At the SCAN level, NaLiSeS (P3m1) (remark: doubtful: it includes the strain energy of another functional's geometry) shows a ΔE$_{mix}$ vs. P3m1 NaLiS$_{2}$ and P3m1 NaLiSe$_{2}$ of 7.388 meV per atom.